Calculated properties

Compound	Symmetry	System	Theory	Remark	Result	measured
L12 uranium trialuminide	-	[001] axis strained uniaxially by +0.75%	SevenNet-0 (machine-learned potential)	not the ground state; without LO-TO splitting	highest Γ-point phonon frequency 236 1/cm	-
SnGeSSe3	P3m1	biaxially strained by +1.6% in the (0001) plane	SCAN	-	theoretical Eg (direct) 0.656 eV	-
CuMnO2	P-1	uniaxially strained by +1% along [100], zero transverse strain	PBEsol+U	-	theoretical Eg 1.0 eV	-
Ge2Sn3ZnO6	P4mm	-	HSE06	-	theoretical Eg (direct) 1.669 eV	-
hcp Cd	P63/mmc	at 3 GPa	r2SCAN	-	wavenumber of the lowest-lying optical phonon at the Brillouin zone centre (negative if imaginary) 46.96 1/cm	-
TaNi	Pm-3m	-	MS2	-	D(E) averaged from about 0.2 eV below to about 0.2 eV above EF 1.311 states/eV per atom	-
C12H12Cl4N2Pt	P-1	-	rVV10	doubtful	mh* (harmonic average over directions) 3.374 m0	-
BaCaAg2As2	P-3m1	[11-20] axis strained uniaxially by -0.75%	HSE06	-	theoretical Eg 0.5 eV	-
Pt6NiBi	P4/mmm	-	LDA	doubtful: it includes the strain energy of another functional's geometry	formation energy per atom 0.1 eV per atom	-
La6As2SbBi3	C2/m	biaxially strained by +1% in the (010) plane	PBEsol	-	V/N 33 A^3/atom	-
Pd6NiAg	P4/mmm	-	PBEsol+DMFT	-	largest long-lived d-shell local moment in the paramagnetic state 0.863 μB; largest instantaneous d-electron local moment 1.049 μB	-
VPt2S4Te2	C2/m	-	r2SCAN+rVV10	-	D(E) averaged from about 0.2 eV below to about 0.2 eV above EF 0.317 states/eV per atom; highest spin moment of any atom 1.599 μB	-
WRu2Zn	Fm-3m	-	HSEsol	-	V/N 14 A^3/atom	-
MnRuRhGe	F-43m	biaxially strained by -1% in the (001) plane	r2SCAN	-	net magnetization 1.0 μ_B/atom	-
I	I4/mmm	-	optB88-vdW	-	D(E) averaged from about 0.2 eV below to about 0.2 eV above EF 0.536 states/eV per atom	-
Mn2W3Sn	Cmmm	-	r2SCAN	-	net magnetization 1.1 μ_B/atom	-
Co4AgFe	Pmm2	-	MACE-MPA-0 (machine-learned potential)	-	modulus of rigidity (Hill average) 59.80 GPa; polycrystalline Young's modulus (Hill) 158.4 GPa; Poisson's ratio νH in the Hill approximation 0.324; polycrystalline P-wave velocity 5.087 km/s; transverse sound velocity vt of the polycrystalline aggregate 2.594 km/s; elastic Debye temperature θD 373.5 K	-
InBiSe2	R3m	[1-100] axis strained uniaxially by +0.5%	r2SCAN+rVV10	-	mh* (harmonic average over directions) 0.258 m0; E_strain 0.094 meV per atom; axial stress under uniaxial loading (tensile positive) 0.204 GPa	-
Sc5InN6	P4/mmm	biaxially strained by -2% in the (001) plane	r2SCAN	-	V/N 11 A^3/atom	-
Mg14Si5O24	Pbam	+1% biaxial strain in the (001) plane	HISS	-	theoretical Eg 7.8 eV	-
La2Ru3CoPb4	P-4m2	-	HSE06	-	bulk elastic modulus 95 GPa	-
Ag2CuF4	Cmce	biaxially strained by +1% in the (001) plane	mTASK	-	net magnetization 0.1 μ_B/atom	-
MoPSb	Cmc21	biaxially strained by -2.4% in the (100) plane	r2SCAN	-	maximum distance from Sb to its first-shell neighbors 2.763 Å; perpendicular strain ε⊥ along the (100) normal 1.855 %	-
Al2MoO6	P-31m	-	LDA	-	V/N 9 A^3/atom	-
chalcopyrite zinc tin phosphide	I-42d	biaxially strained by +2% in the (110) plane	SG4	-	theoretical Eg 0.6 eV	ZnSnP2 (chalcopyrite, I-42d): band gap 1.45 eV (300 K, direct, undoped)
Sc3Ni	Cmcm	-	OFR2	-	D(E) averaged from about 0.2 eV below to about 0.2 eV above EF 1.365 states/eV per atom	-
Bi4As2Te3	P-3m1	-	rVV10	-	V/N 33 A^3/atom	-
Au8In3Sn	R3m	-	r2SCAN	-	V/N 21 A^3/atom	-
Ti3SnO8	Immm	-	GFN1-xTB (tight binding)	-	V/N 9 A^3/atom	-
Mo2RhNi	P4/mmm	-	r2SCAN+rVV10	-	D(E) averaged from about 0.2 eV below to about 0.2 eV above EF 0.839 states/eV per atom; Fermi velocity averaged over the Fermi surface 4.078 10⁵ m/s	-
ZrTaNbSb	I4/mmm	-	r2SCAN+D3(BJ)-ATM	-	formation energy per atom -0.3 eV per atom	-
Co2FePd	P4/nmm	-	PBEsol	-	crystallographic density Dx 9.848 g/cm^3; mean distance to the closest neighbouring atom 2.439 Å; a-axis length 2.778 Å; unit-cell edge length c 12.24 Å; mean Fe-site bond distance (CN = 12) 2.521 Å	-